Computed values

compound; space group; case; theory; remark; result
CsBa2Nb3O10; P4/mmm; -; DFT (r2SCAN); -; "elongation of the crystal's equilibrium form 1; flatness of the equilibrium crystal shape 3.01; fractional area of the dominant set of symmetry-equivalent faces on the Wulff polyhedron 60 %; weighted surface energy γ̄ (Wulff shape) 0.475 J/m²; E_f of a 5 nm nanoparticle -2.978 eV/atom; sphericity of the Wulff shape 0.74"
(100)-oriented MnCo5Ga6 surface; Immm; -; DFT (r2SCAN); -; γ_surf 1.4 J/m²
P4O7S; P-1; -; DFT (r2SCAN); -; magnetic moment 0.0 μB/atom
Sm4PdO7; P-1; -; DFT (r2SCAN); -; volume 14 Å³/atom
(100)-oriented Li4Mo3O8 surface; C2; -; r2SCAN+U+rVV10; -; γ_surf 1.0 J/m²
wolframite indium tantalate; P2/c; -; derived from HSE06, and from the study of self-trapping (r2SCAN, with the carrier's self-interaction removed), with any spin-orbit correction; -; theoretical electron polaron level relative to the valence band maximum, with any spin-orbit correction to E_g 4.62 eV
ordered Mg0.4375Hg0.5Zn0.0625O; C2/m; -; r2SCANh; -; "ρ_calc 8.21 g/cm³; energy relative to competing phases 15 meV/atom"
Dy4Cd; I4/mmm; -; DFT (r2SCAN); 4f moments left out; magnetic moment 0.2 μB/atom
VO2; C2; (100) surface; DFT (r2SCAN); -; γ_surf 0.8 J/m²
ZrSeS2; P21/m; start: r²SCAN, carriers: holes; G₀W₀@r2SCAN; -; "minimum directional hole effective mass (G₀W₀) 0.20 mₑ; one-shot GW effective mass of holes in the heaviest direction 7.16 mₑ; hole DOS effective mass (G0W0) 1.02 mₑ; assured valence-band density of states effective mass in the G0W0 approximation 1.02 mₑ; hole Fermi-surface complexity factor from one-shot GW 2.9; assured G₀W₀ valence-band complexity factor 2.9"
Ruddlesden-Popper Sr3Mn2O7; -; face: (0 0 1); r2SCAN, with faces that a learned potential relaxed and DFT didn't; -; 5 nm particle formation energy from slabs optimized with a machine learning potential rather than DFT -2.600 eV/atom
Ta2Mo3; I4/mmm; -; optB86b-vdW; -; volume 16 Å³/atom
gamma-nickel; -; double counting: fixed, kelvin: 600, wavelength: 633; r2SCAN+DMFT at 600 K with a fixed double counting, paramagnetic, from the conductivity under 0.5 eV; -; effective plasma frequency ω_p from the DMFT optical spectral weight below 0.5 eV 6.04 eV
(110)-oriented CsCl-type SrCd surface; -; -; DFT (r2SCAN); on (110), next to Cd and Sr; DFT-r2SCAN energy of side-by-side CH4 dissociation products 0.22 eV
YCu2O4; C2/c; -; DFT (r2SCAN); -; theoretical E_g 0.4 eV
Mn3Ga2Al2; I4/mmm; -; DFT (r2SCAN); -; "ρ_calc 5.95 g/cm³; energy relative to competing phases 65 meV/atom; atomization energy per atom 3.42 eV/atom; density of states at the Fermi energy 0.34 per eV per atom"